a single Mo adatom on 1.5% biaxially tensile-strained Cu(100) was studied in PBEsol (remark: the same calculation in r2SCAN+rVV10 missed its lab check on metal adatoms), where its adatom adsorption energy, E_ads = E(slab+atom) − E(slab) − E(atom) equals -3.201 eV.
an individual Si atom on the (110) surface of W was studied in PBEsol (remark: not checked against measurements), where its adatom adsorption energy, E_ads = E(slab+atom) − E(slab) − E(atom) equals -6.093 eV.
an individual Ti atom on the (110) surface of Mo was studied in PBEsol (remark: the same calculation in r2SCAN+rVV10 missed its lab check on metal adatoms), where its adatom adsorption energy, E_ads = E(slab+atom) − E(slab) − E(atom) equals -5.622 eV.
Within RPBE, a single Cu adatom on the Ru(0001) surface whose outermost layer is one-quarter Cr (remark: the same calculation in r2SCAN+rVV10 missed its lab check on metal adatoms; the added element's arrangement is assumed) is found to have an adatom adsorption energy, E_ads = E(slab+atom) − E(slab) − E(atom) of -2.834 eV.